monoclinic ZrO2 in P21/c, F–F defect pair (F_O–F_i), charge -1, spin 1/2, on the O site with 3 Zr at a mean 2.09 Å, about C1 symmetry, nucleus: Zr with 6 O at 2.03 to 2.30 Å and 1 F at 2.34 Å, 3.42 Å from the atom with the most spin by PBEsol on HSE06 geometries (remark: hardly checked against measurements for such a metal; much of the isotropic part may be the PAW potential's error; the isotropic part is numerically unsure by about 3 MHz; the orbital term is left out, and may be large; the isotropic part lacks core polarization) => a_iso(⁹¹Zr) 7.91 MHz
HfZrO4 in Pc, C on O's site next to W on Hf's site, polar orthorhombic phase, Hf and Zr in alternate (001) planes, charge -1, spin 1/2, on the O site with 1 Hf and 2 Zr at a mean 2.11 Å, about C1 symmetry, nucleus: Zr with 6 O at 2.05 to 2.25 Å and 1 C at 2.22 Å, 3.17 Å from the atom with the most spin by HSE06 (remark: hardly checked against measurements for such a metal; the isotropic part is numerically unsure by about 3 MHz; the isotropic part lacks core polarization) => a_iso(⁹¹Zr) 9.22 MHz
zircon-type ZrSiO4, N–N defect pair (N_O–N_O), charge -1, spin 1/2, about C1 symmetry, nucleus: Zr with 7 O at 2.12 to 2.35 Å and 1 N at 2.19 Å, 4.77 Å from the atom with the most spin by DD-PBE0 on HSE06 geometries (remark: this charge is never the stable one; the isotropic part is numerically unsure by about 3 MHz; the isotropic part lacks core polarization) => a_iso(⁹¹Zr) -10.6 MHz